Computed values

Crystal  Symmetry  Case  measured  Functional  Remark  Magnetic moment [μB/atom]
HfV2C  Cmmm  on the lattice of HfTi2C  -  MVS  -  0.21
FeGaPb  F-43m  -  -  r2SCAN  not the ground state  0.81
B2Fe3Pt  Fmm2  -  -  r2SCAN  -  1.27
SnVSe2Te2  P3m1  -  -  PBEsol  -  0.15
HgMn3Te4  P1  uniaxial strain ε = +1.5% along [010]  -  HSE06  -  0.00
GeMnPdSiSr  C2  -  -  PBEsol  -  0.59
MnRh2Al3  P4/mmm  +1.5% biaxial strain in the (001) plane, other dimensions held  -  HISS  doubtful: the cell isn't fully relaxed  0.55
Ba2IrNiO6  Fm-3m  -  -  PBEsol+U  -  0.49
LiRuF6  P312  +1.2% biaxial strain in the (0001) plane  -  PBEsol  -  0.38
ThCr2Si2-type GdIr2Si2  -  +2% (001) biaxial strain  -  LDA  -  0.00
CrRh4  I4/m  -  -  WC  -  0.32
L21 AlCo2Mn  -  -  saturation moment per atom 1.01 μB (bulk)  TPSS  -  1.00
MnSe  R-3m  -  -  N12  -  0.00
NaAlVO4  I-4  -  -  OFR2  -  0.14
L12 Co3Ti  Pm-3m  -  -  LDA  -  0.64
Al6Cu2Fe3Ru  I4mm  -  -  r2SCAN  -  0.40
CoLaSi2  Cmcm  -  -  PBEsol  -  0.10
barium monoferrite (BaFe2S4)  -  -  -  MS-PBEl  -  0.00
Ag2CoPd3  P4/mmm  -  -  HSE06  -  0.48
Y2TiIn2  Immm  -  -  AM05  -  0.31
FeRhSi2  P4/mmm  -  -  PBEsol  -  0.18
CoTe4Zn3  P-42m  -  -  r2SCAN  -  0.00
CoFeMn6Ni4  I4/mmm  -  -  PBEsol  -  2.05
NbMnRuIr  F-43m  -0.5% biaxial strain in the (111) plane  -  LDA  -  1.18
CuCdZnO3  P-3m1  -  -  PBEsol  -  0.17
Cr2NNiPt  P4/mmm  -  -  PBEsol  -  0.62
MoCd4  Im-3m  on the lattice of MoIn4  -  HSE06  -  0.79
AgInMnSe3  P1  -  -  HSE06  -  0.00
MoS6V2  R-3  same cell size and shape as MoSn2S6  -  optB88-vdW  -  0.44
FeNNi2Pt  P4/mmm  -  -  PBEsol  not the ground state  0.00
CdF6InMo  P312  -  -  PBEsol  -  0.33
LiTe2Ti  P-3m1  -  -  LDA  -  0.00